Simulation summary

Task: estimate the PBE0-D3(BJ) on r2SCAN+rVV10 geometries result for the reaction Si-O + NH3 → Si-NH2 + H-O of one molecule with one Si-O bond in Hf2Si2O5N2 glass (representative site, bond length 1.65 Å, first shell of attacked Si: 2 O + 2 N, first shell of leaving O: 1 Si + 2 Hf at 85° and 133° to the bond) (remark: barely checked against measurements; a learned potential made the glass; other bonds change too; probably about 0.2 eV too low, to judge by coupled cluster on molecules; the search is unsure in glasses with a metal; the highest of 2 saddles; includes the molecule's move from another atom, where it may react more easily; a higher saddle may lie on the way).
Answer: activation barrier (from the molecule's lowest state beside the bond) 1.83 eV

Q: What does rev-vdW-DF2 on r2SCAN+rVV10 geometries give for the reaction Nb-O + NH3 → Nb-NH2 + H-O of one molecule with one Nb-O bond in Nb2O5 glass (local geometry of one bond selected for a low transition state: length 3.39 Å, Nb–O–Nb angles involving it 113° and 134°, 5 O nearest neighbours at the attacked Nb, 2 Nb at the leaving O) (remark: barely checked against measurements; a learned potential made the glass; other bonds change too; probably about 0.2 eV too low, to judge by coupled cluster on molecules; the search is unsure in glasses with a metal; includes the molecule's move from another atom, where it may react more easily; the attacked bond doesn't fully break)?
A: The activation barrier (from the molecule's lowest state beside the bond) is 0.93 eV.

Task: estimate the rev-vdW-DF2//r2SCAN+rVV10 result for the ligand transfer Cl* + CF3COOH → CF3COO* + HCl, which hands CF3COO to a top Mg atom (originally bonded to 5 Cl) on MgCl2(10-14) facet (surface area of 1.56 nm² per cell) (remark: r2SCAN+rVV10 missed its lab check on barriers; a lower path may exist).
Answer: activation barrier (from the adsorbed state) 0.61 eV, transition-state energy (relative to the separated reactants) -0.31 eV, reverse barrier (from the adsorbed products) 0.08 eV and overall barrier (largest rise from any state to a later one, desorption included) 0.85 eV

Q: What does ωB97M-V//r2SCAN+rVV10 with a CCSD(T) cluster correction give for the ligand transfer O* + COCl2 → O-COCl* + Cl*, which hands Cl to a top Si atom (originally bonded to 4 O) on a-SiO2 carrying 1.4 free OH nm⁻² (surface area of 1.45 nm² per cell) (remark: not checked against measurements; one patch of a glass that a learned potential made; the site is in a strained three-membered ring; the surface is metastable, as it has a lower form)?
A: The activation barrier (from the adsorbed state) is 1.85 eV, the transition-state energy (relative to the separated reactants) is 1.27 eV, the reverse barrier is 2.71 eV and the overall barrier (largest rise from any state to a later one) is 1.85 eV.

Q: What does rev-vdW-DF2//r2SCAN+rVV10 give for the etch step NF3(g) → F (on 1 Ga) + NF2 (on 1 Sb) (NF3 breaking its N-F bond) on clean GaSb(110) surface (simulation cell of 1.58 nm²) (remark: not checked against measurements)?
A: The activation barrier (from the adsorbed state) is 0.04 eV, the transition-state energy (relative to the separated reactants) is -0.10 eV, the reverse barrier is 2.01 eV and the overall barrier (largest rise from any state to a later one) is 0.04 eV.

Q: What does HSE06-D3(BJ)//r2SCAN+rVV10 with a ωB97M-V cluster correction give for the etch step (*Ge)2GeBr2 → the surface without it + GeBr2(g) (GeBr2 leaving; once the site has reacted with 1 HBr) on germanium (100) surface in the 2×1 reconstruction with one hydrogen atom at each end of every dimer (simulation cell of 1.28 nm²) (remark: r2SCAN+rVV10 missed its lab check on barriers; a lower path may exist; no saddle was found)?
A: The activation barrier is 2.91 eV.

Task: estimate the RPBE//r2SCAN+rVV10 result for the etch step (*Si)GeI3 + H2O(g) → *SiH + GeI3(OH)(g) (H2O breaking the last Ge-Si back bond) on Si(111), with one H on each top Si atom (1.15 nm² cell) (remark: r2SCAN+rVV10 missed its lab check on barriers; a lower path may exist; a structure isn't fully relaxed).
Answer: activation barrier (from the adsorbed state) 1.76 eV, transition-state energy (relative to the separated reactants) 1.80 eV, reverse barrier (from the adsorbed products) 1.82 eV and overall barrier (largest rise from any state to a later one, desorption included) 1.80 eV

Q: What does RPBE//r2SCAN+rVV10 give for the reaction In (second layer) + Si (top layer) → In (top layer) + Si (second layer) (direct exchange between the top two layers; the two bonded atoms swap places directly, with no adatom or vacancy to help) on clean strained-Si (001) surface (2×1, +3.0% in-plane strain) (A = 2.51 nm² per surface cell) (remark: not checked against measurements; a bare dimer is flat rather than buckled in some state; its electronic state is in doubt; on this stretched face a flat dimer may be lower)?
A: The activation barrier is 0.83 eV and the reverse barrier is 1.50 eV.

Task: estimate the rev-vdW-DF2//r2SCAN+rVV10 result for the ligand transfer O* + SiF4 → O-SiF3* + F*, which hands F to a top Y atom (originally bonded to 5 O) on clean Y2O3(111) surface of the bixbyite phase (surface area of 1.94 nm² per cell) (remark: not checked against measurements; the barrier may be largely the molecule's release from another site; the ligand ends on another atom).
Answer: activation barrier (from the adsorbed state) 0.28 eV, transition-state energy (relative to the separated reactants) -1.84 eV and reverse barrier 0.76 eV

Task: estimate the RPBE//r2SCAN+rVV10 result for the etch step HF(g) → F (on 1 In) + H (on 1 P) (HF splitting its H-F bond, starting over In and P) on clean InP(110) surface (simulation cell of 1.47 nm²) (remark: not checked against measurements).
Answer: activation barrier (from the adsorbed state) 0.26 eV, transition-state energy (relative to the separated reactants) -0.06 eV and reverse barrier 0.36 eV

Task: estimate the r2SCAN+rVV10 result for the etch step (*GeF)(*Si)2SiF + H(g) → (*Si)2SiHF + *GeF• (H• breaking the Si-Ge dimer bond, from the Si side) on Si0.5Ge0.5(100)-(2×1), with one F on each dimer atom (at a site with one Si that starts bonded to F at 1.60, Si at 2.35, Si at 2.36 and Ge at 2.47 Å, whose 2.47 Å bond breaks, 1.22 nm² cell) (remark: this method missed its lab check on barriers; for an etchant aimed at that atom, though a free one may go elsewhere; no saddle was found; one random arrangement of the alloy; semilocal DFT tends to lower or remove radicals' barriers).
Answer: activation barrier (from the start of the path) 0.00 eV

Task: estimate the RPBE//r2SCAN+rVV10 result for the reaction Te (adatom) + As (top layer) → Te (top layer) + As (adatom) (an adatom's exchange into the top layer) on clean GaAs (110) facet (A = 1.35 nm² per surface cell) (remark: not checked against measurements).
Answer: activation barrier 0.77 eV and reverse barrier 0.64 eV

Task: estimate the r2SCAN+rVV10 result for the reaction NH3(g) + C2H5* → NH2* + C2H6(g) (exchange with a surface group; the molecule's H atom bonds to the surface group's C atom, and the rest of the molecule stays on the surface) at a surface Ga atom on otherwise H-covered GaN(0001) (H on three top atoms in four, a neighbouring Ga bears H, 1.05 nm² cell) (remark: not checked against measurements; the barrier may be largely the molecule's release from another site).
Answer: activation barrier (from the adsorbed state) 1.55 eV, transition-state energy (relative to the separated reactants) -0.39 eV and reverse barrier (from the adsorbed products) 0.33 eV

Q: What does HSE06-D3(BJ)//r2SCAN+rVV10 give for the etch step (*C)3CH + H(g) → (*C)2CH2 + *C• (H• breaking the C-C back bond) on H-terminated diamond(111), one H per top-layer C atom (simulation cell of 0.88 nm²) (remark: this method missed its lab check on barriers; a lower path may exist; semilocal DFT tends to lower or remove radicals' barriers)?
A: The activation barrier (from the adsorbed state) is 2.22 eV, the transition-state energy (relative to the separated reactants) is 2.23 eV, the reverse barrier is 0.61 eV and the overall barrier (largest rise from any state to a later one) is 2.23 eV.

Task: estimate the r2SCAN+rVV10 result for the reaction O-H* + GaMe3 → O-GaMe2* + CH4 (first ligand exchange) on hydroxylated TiO2 (anatase) (001), 4.7 terminal OH/nm^2 (A = 1.28 nm² per surface cell) (remark: this method missed its lab check on barriers).
Answer: activation barrier (from the adsorbed state) 0.49 eV, transition-state energy (relative to the separated reactants) -0.45 eV and reverse barrier (from the adsorbed products) 1.35 eV

Q: What does RPBE//r2SCAN+rVV10 give for the reaction N2H4(g) → NH2* + NH2* (dissociative adsorption; NH2 goes to the N atom and NH2 to the In atom) at two bonded surface atoms (bare In and bare N) on clean InN(10-10) (1.61 nm² cell) (remark: r2SCAN+rVV10 missed its lab check on barriers; a higher saddle may lie on the way)?
A: The activation barrier (from the adsorbed state) is 2.86 eV, the transition-state energy (relative to the separated reactants) is 1.83 eV and the reverse barrier is 3.21 eV.